compound	system	functional	remark	most stable charge state from the valence-band maximum to the conduction-band minimum of bixbyite In2O3 [e]
interstitial H near the interface of amorphous Al2O3 on bixbyite In2O3(001)	0.9 Å into the bixbyite In2O3 from interface 1, bonded to 1 O at charge +1, bonded to 1 Al + 1 In at charge -1	r2SCAN meta-GGA	one site in one model; shallow levels aren't counted; includes a wider rearrangement of the stack; its depth differs with its charge	1